First-principles data

Fm-3m Au(100)/P4₂/mnm ZnF₂(110) junction by r2SCAN+rVV10 → shortest nearest-neighbour distance across the interface 2.45 Å, interface dipole potential step ΔV -0.345 eV
Zn₃Li₂O₄ (P-4m2) by HSE06 → computed band gap 3.22 eV
P4₂/mnm TiO₂(101)/R-3m MgB₉N(0001) junction by r2SCAN+rVV10 → work of separation 1.83 J/m2, shortest nearest-neighbour distance across the interface 1.41 Å, interface dipole potential step ΔV 0.313 eV
Fm-3m LiBr(110)/P-4m2 Si₃Ge(112) [diamond structure (110)] junction, fit 2 by r2SCAN+rVV10 → work of separation 0.719 J/m2, shortest nearest-neighbour distance across the interface 2.56 Å, interface dipole potential step ΔV -1.29 eV